Simulation summary

Crystal & Symmetry & Method & Result \\
\hline
ordered FeGa0.5Al0.5 & I4/mmm & r2SCAN meta-GGA & electron occupation of the 3p subshell per aluminum atom 2.4; occupied Al 3p band centre relative to EF -4.29 eV \\
Nb4SnC2Sb & P-6m2 & r2SCAN meta-GGA & electron occupation of the 2p subshell per carbon atom 3.2; occupied C 2p band centre relative to EF -4.71 eV; electron occupation of the 5s subshell per antimony atom 1.5; occupied Sb 5s band centre relative to EF -10.35 eV; electron occupation of the 5p subshell per antimony atom 3.4; occupied Sb 5p band centre relative to EF -4.09 eV \\
Sr3Pd2Ga3 & Cmcm & r2SCAN meta-GGA & electron occupation of the 4d subshell per palladium atom 9.4; occupied Pd 4d band centre relative to EF -3.27 eV; electron occupation of the 4s subshell per gallium atom 1.5; occupied Ga 4s band centre relative to EF -6.00 eV; electron occupation of the 4p subshell per gallium atom 2.5; occupied Ga 4p band centre relative to EF -1.89 eV \\
Cs2UHfS6 & R-3m & r2SCAN+rVV10 & electron occupation of the 5p subshell per cesium atom 6.0; VBM-referenced center of mass of the occupied Cs 5p partial DOS -7.49 eV; electron occupation of the 6d subshell per uranium atom 2.9; electron occupation of the 5f subshell per uranium atom 2.8; VBM-referenced center of mass of the occupied U 5f partial DOS -1.67 eV; electron occupation of the 5d subshell per hafnium atom 2.6 \\
RbP3O8 & P-3 & r2SCAN meta-GGA & electron occupation of the 4p subshell per rubidium atom 6.0; VBM-referenced center of mass of the occupied Rb 4p partial DOS -7.63 eV; electron occupation of the 3p subshell per phosphorus atom 1.1; VBM-referenced center of mass of the occupied P 3p partial DOS -6.79 eV; electron occupation of the 2p subshell per oxygen atom 4.9; VBM-referenced center of mass of the occupied O 2p partial DOS -3.04 eV \\
Sr2ZnGe2 & C2/m & r2SCAN meta-GGA & electron occupation of the 3d subshell per zinc atom 10; occupied Zn 3d band centre relative to EF -7.82 eV; electron occupation of the 4s subshell per germanium atom 1.7; occupied Ge 4s band centre relative to EF -8.58 eV; electron occupation of the 4p subshell per germanium atom 3.8; occupied Ge 4p band centre relative to EF -2.42 eV \\
scheelite-type hafnium silicate & - & r2SCAN meta-GGA & electron occupation of the 5d subshell per hafnium atom 1.6; VBM-referenced center of mass of the occupied Hf 5d partial DOS -3.86 eV; electron occupation of the 3p subshell per silicon atom 0.8; VBM-referenced center of mass of the occupied Si 3p partial DOS -4.73 eV; electron occupation of the 2p subshell per oxygen atom 5.0; VBM-referenced center of mass of the occupied O 2p partial DOS -2.92 eV \\
CdRhPuO6 & P-31c & r2SCAN+U & electron occupation of the 5f subshell per plutonium atom 4.7; VBM-referenced center of mass of the occupied Pu 5f partial DOS -2.69 eV; electron occupation of the 2p subshell per oxygen atom 4.6; VBM-referenced center of mass of the occupied O 2p partial DOS -3.58 eV \\